diamond cubic Si (space group Fd-3m), Pt on Si's site next to S on Si's site, charge -1, spin 1/2, about Cs symmetry, nucleus: Pt with 4 Si at 2.35 to 2.79 Å and 1 S at 2.40 Å, part of the defect and with the most spin by PBEsol on HSE06 geometries (remark: transition-metal guests' couplings missed their lab check; this charge is never the stable one; the orbital term is left out, and may be large) → anisotropic ¹⁹⁵Pt hyperfine coupling constant b (A∥ = a + 2b) 187 MHz